## C2H12Al2N2 (P21/c)
r2SCAN+D3(BJ) results
effective mass of electrons: 1.00 m₀

## MnGa2 (P4/mmm)
SCAN results
mean density of states in a window of roughly ±0.2 eV centred on EF: 0.381 states/eV per atom
mean Fermi speed: 6.194 10⁵ m/s
spin polarisation near the Fermi level: -5.13 %
largest local spin magnetic moment μ_spin: 2.362 μB

## C8H7ClO2Ru (P-1), biaxial ε∥ = +3%, (001) plane
HSE06+D3(BJ) results
calculated lowest direct bandgap: 4.017 eV

## MnFe6Ge6 (P6/mmm), uniaxially strained by +1% along [11-20]
DFT-r2SCAN results
mean strain normal to the load axis: -0.212 %